Computed values

With optB88-vdW//r2SCAN+rVV10, we obtain for the reaction [C5H7O2]* + Ru(tmm)(CO)3 → [C5H7O2]Ru(tmm)(CO)2* + CO (Ru(tmm)(CO)3 = tricarbonyl(trimethylenemethane)ruthenium) at a full inhibitor layer of acetylacetone (enol) (bound by Hacac + OH* → C5H7O2* + H2O; 3.6 per nm²), less one molecule per cell, on a-Al₂O₃ slab with 7.2 surface OH per nm² (surface cell area 1.11 nm²) (remark: not checked against measurements; an unconfirmed saddle; one patch of a glass that a learned potential made; the slab has a lower form) a TS energy relative to separated reactants of 1.23 eV and an activation barrier from the adsorbed state of 1.83 eV.
With PBE0-D3(BJ) on r2SCAN+rVV10 geometries, we obtain for the reaction Si-O + HBr → Si-Br + H-O of one molecule with one Si-O bond in amorphous SiO₂ network (representative scissile bond of 1.6 Å, attacked Si center 4-fold coordinated by O, departing O 2-fold by Si with a bond angle of 165°) (remark: barely checked against measurements; a learned potential made the glass; probably about 0.2 eV too low, to judge by coupled cluster on molecules; the attacked bond doesn't fully break) a TS energy (relative to the isolated molecule and bare glass) of 1.74 eV and a ΔE‡ relative to the molecule's lowest minimum beside the bond of 2.20 eV.
With r2SCAN+rVV10, we obtain for the reaction N-H* + Ru(tmm)(CO)3 → N-Ru(CO)3(tmm·H)* (Ru(tmm)(CO)3 = tricarbonyl(trimethylenemethane)ruthenium) at a full inhibitor layer of 2,2,6,6-tetramethyl-3,5-heptanedione (enol) (bound by Hthd + NH2* → C11H19O2* + NH3; 1.7 per nm²), less one molecule per cell, on amorphous Si3N4 with 4.3 NH2 and 4.3 NH per nm² (1.16 nm² cell) (remark: not checked against measurements; from a constrained structure, not a true saddle; its edge-sharing tetrahedra may be unusually reactive; one patch of a glass that a learned potential made; the reference layer relaxed to a lower form; the slab has a lower form; the true top may be higher) a TS energy relative to separated reactants of 0.40 eV, an activation barrier from the adsorbed state of 1.17 eV and a shift of the transition-state energy by the inhibitor, inhibited less uninhibited surface, each at its best site of 0.02 eV.
With rev-vdW-DF2//r2SCAN+rVV10, we obtain for the reaction [C4H10N]* + MoO2Cl2 → Cl* + [C4H10N]MoO2Cl* at a full inhibitor layer of butylamine (bound by BuNH2 → C4H10N* + ½ H2; 5.6 per nm²) on clean (100) surface of TiN (surface cell area 1.78 nm²) (remark: not checked against measurements; from a constrained structure, not a true saddle; the top may be a constrained point on the way into the layer) a TS energy relative to separated reactants of 0.04 eV.
With rev-vdW-DF2//r2SCAN+rVV10, we obtain for the reaction SiH2(NEt2)2 → C8H21N2Si* + H* (by C-H scission; SiH2(NEt2)2 = bis(diethylamino)silane) at a full inhibitor layer of (dimethylamino)trimethylsilane (bound by SiMe3(NMe2) → SiC5H14N* + ½ H2; 2.0 per nm²) on bare Mo(110) slab (surface cell area 1.54 nm²) (remark: not checked against measurements; the inhibitors move aside, over an unknown barrier) a TS energy relative to separated reactants of 0.59 eV, an activation barrier from the adsorbed state of 1.11 eV, a shift of the transition-state energy by the inhibitor, inhibited less uninhibited surface, each at its best site of 3.17 eV and a reaction energy with the products still adsorbed, referenced to the separated reactants of -0.51 eV.
With r2SCAN+rVV10, we obtain for the reaction Si-O + NH3 → Si-NH2 + H-O of one molecule with one Si-O bond in methyl-terminated OSG (SiCOH) with Me/Si = 1.0 (Si₂₂C₂₂O₃₃H₆₆ cell) (one site picked for a low-lying TS, d(Si–O) = 1.63 Å, ∠Si–O–Si = 140°, attacked Si bound to 3 O + 1 C, leaving O to 2 Si) (remark: barely checked against measurements; the glass is a bond-switching model; probably about 0.2 eV too low, to judge by coupled cluster on molecules) a TS energy (relative to the isolated molecule and bare glass) of 0.99 eV.
With r2SCAN+rVV10, we obtain for the reaction [CH3O3S]* + Hf(NMe2)4 → NMe2* + [CH3O3S]Hf(NMe2)3* (Hf(NMe2)4 = tetrakis(dimethylamido)hafnium) at a full inhibitor layer of methanesulfonic acid (bound by MeSO3H → CH3SO3* + ½ H2; 5.7 per nm²) on bare Ru(0001) slab (surface cell area 1.57 nm²) (remark: not checked against measurements; a surface atom is drawn up, over an unknown barrier; from a constrained structure, not a true saddle; includes a rearrangement of the surface) a TS energy relative to separated reactants of 4.77 eV and an activation barrier from the adsorbed state of 5.48 eV.
With ωB97M-V//r2SCAN+rVV10, we obtain for the reaction O-[C3H9Si]* + Hf(NMe2)4 → O-Hf(NMe2)3* + [C3H9Si]NMe2 (Hf(NMe2)4 = tetrakis(dimethylamido)hafnium) at a full inhibitor layer of chlorotrimethylsilane (bound by SiMe3Cl + H* → SiC3H9* + HCl; 2.5 per nm²) on a-HfO₂ slab with 6.7 surface OH per nm² (surface cell area 1.19 nm²) (remark: not checked against measurements; an unconfirmed saddle; one patch of a glass that a learned potential made; other bonds change too) a TS energy relative to separated reactants of 0.62 eV and an activation barrier from the adsorbed state of 1.68 eV.
Calculations on the reaction HfI4 → HfI3* + I* at a full inhibitor layer of acetylacetone (enol) (bound by Hacac → C5H7O2* + ½ H2; 2.7 per nm²), less one molecule per cell, on bare W(110) slab (surface cell area 1.48 nm²) with r2SCAN+rVV10 (remark: not checked against measurements) yield a TS energy relative to separated reactants of -3.01 eV, an activation barrier from the adsorbed state of 0.70 eV, a shift of the transition-state energy by the inhibitor, inhibited less uninhibited surface, each at its best site of 2.18 eV and a reaction energy with the products still adsorbed, referenced to the separated reactants of -3.14 eV.
Calculations on the reaction Si-H + HF → Si-F + H2 of one molecule with one Si-H bond in a-Si:H supercell of composition H₁₂Si₁₀₈ (hydrogen atomic fraction 10%) (at one representative 1.5 Å bond, attacked Si with bond lengths Si–H 1.50 Å and Si–Si 2.30, 2.30 and 2.36 Å, leaving H bonded to 1 Si) with r2SCAN on r2SCAN+rVV10 geometries (remark: barely checked against measurements; a learned potential made the glass; some cells of the glass have a lower form; probably about 0.2 eV too low, to judge by coupled cluster on molecules) yield a TS energy (relative to the isolated molecule and bare glass) of 1.34 eV.
Calculations on the reaction Si-CH3 + H2 → Si-H + CH4 of one molecule with one Si-CH3 bond in organosilicate glass (SiCOH) with CH3/Si = 2/3 (Si₂₇C₁₈O₄₅H₅₄ model) (single site chosen for a low-energy transition state: bond length 1.84 Å, Si under attack with 3 O and 1 C neighbors, departing C with 3 H and 1 Si neighbors and angles to the bond of 110°, 111° and 112°) with PBE0-D3(BJ) on r2SCAN+rVV10 geometries (remark: barely checked against measurements; the glass is a bond-switching model; other bonds change too; probably about 0.2 eV too low, to judge by coupled cluster on molecules) yield a TS energy (relative to the isolated molecule and bare glass) of 2.92 eV and a ΔE‡ relative to the molecule's lowest minimum beside the bond of 3.05 eV.
Calculations on the reaction Si-O + HF → Si-F + H-O of one molecule with one Si-O bond in amorphous Zn2SiO4 (mean over 2 typical bonds) with r2SCAN on r2SCAN+rVV10 geometries (remark: barely checked against measurements; a learned potential made the glass; probably about 0.2 eV too low, to judge by coupled cluster on molecules; the search is unsure in glasses with a metal; many such bonds gave no path; the molecule may have easier ways to react; at some sites a higher saddle may lie on the way) yield a TS energy (relative to the isolated molecule and bare glass) of 1.21 eV.